- Cs4GaNbBr12 in R-3m, #166, +1% uniaxial strain along [1-100]: DFT-PBE (remark: doubtful) lattice constant c 38.93 angstrom
- CuS in P4_2/mmc, #131, +1.6% uniaxial strain along [100]: DFT-PBEsol lattice constant c 5.897 angstrom, ρ_calc 4.526 g cm⁻³, mean nearest-neighbour (NN) spacing 2.266 angstrom, shortest center-to-vertex distance in the S coordination polyhedron 2.262 angstrom, longest S bond length in the first coordination shell 2.276 angstrom; vs experiment: unstrained CuS (covellite, P63/mmc): density = 4.76 g/cm³ (natural, 0.14% Fe, 0.11% insoluble)
- HfFeGe in P-62m, #189, -3% biaxial strain in the (10-10) plane: DFT-PBEsol lattice constant c 3.574 angstrom, ρ_calc 11.94 g cm⁻³, mean nearest-neighbour (NN) spacing 2.471 angstrom, shortest center-to-vertex distance in the Fe coordination polyhedron 2.342 angstrom, longest Fe bond length in the first coordination shell 2.975 angstrom, strain component in the direction normal to (10-10) 2.923 %; vs experiment: unstrained HfFeGe (ZrNiAl type, P-62m): a = 6.558, c = 3.721 Å (X-ray diffraction)
- Sc4AlGaN6 in P4/nmm, #129, -1.5% biaxial strain in the (100) plane: DFT-PBEsol lattice constant c 25.74 angstrom, ρ_calc 4.839 g cm⁻³, mean nearest-neighbour (NN) spacing 2.093 angstrom, shortest center-to-vertex distance in the Sc coordination polyhedron 2.084 angstrom, longest Sc bond length in the first coordination shell 2.269 angstrom, strain component in the direction normal to (100) 0.752 %
- LiBiTiSnO6 in R3, #146, +2.25% uniaxial strain along [11-20]: DFT (r2SCAN) lattice constant c 27.73 angstrom, ρ_calc 6.534 g cm⁻³, mean nearest-neighbour (NN) spacing 1.986 angstrom, shortest center-to-vertex distance in the Li coordination polyhedron 2.062 angstrom, longest Li bond length in the first coordination shell 2.845 angstrom, mean transverse normal strain -0.226 %
- La2NiLiSb4 in P-4m2, #115, -1% biaxial strain in the (100) plane: DFT-PBE lattice constant c 10.02 angstrom, ρ_calc 6.945 g cm⁻³, mean nearest-neighbour (NN) spacing 2.909 angstrom, shortest center-to-vertex distance in the Ni coordination polyhedron 2.608 angstrom, longest Ni bond length in the first coordination shell 2.626 angstrom, strain component in the direction normal to (100) 0.697 %
- Sn2Ge3Se3Te2 in R3m, +1.2% uniaxial strain along [010]: DFT-PBEsol lattice constant c 51.39 angstrom, ρ_calc 6.170 g cm⁻³, mean nearest-neighbour (NN) spacing 2.810 angstrom, shortest center-to-vertex distance in the Sn coordination polyhedron 2.839 angstrom, longest Sn bond length in the first coordination shell 3.118 angstrom, mean transverse normal strain -0.393 %
- YSc2AlN4 in I-4m2, #119, +0.75% uniaxial strain along [100]: DFT-PBE lattice constant c 8.958 angstrom, ρ_calc 4.580 g cm⁻³, mean nearest-neighbour (NN) spacing 2.186 angstrom, shortest center-to-vertex distance in the Y coordination polyhedron 2.294 angstrom, longest Y bond length in the first coordination shell 2.315 angstrom, mean transverse normal strain -0.167 %